Calculated properties

r²SCAN predicts that Ca on Al's site next to Ga on Al's site in α-Al2O3 (R-3c) (charge -1) (remark: such values missed their lab check, which had only other elements) has an initial-state Al 2p binding-energy shift from the perfect crystal (one atom 2.7 Å from the defect's centre) of -0.52 eV, an initial-state Al 2p binding-energy shift from the perfect crystal (one atom 2.8 Å from the defect's centre) of -0.60 eV and an initial-state Al 2p binding-energy shift from the perfect crystal (mean over 2 atoms 3.6 Å from the defect's centre) of -0.26 eV.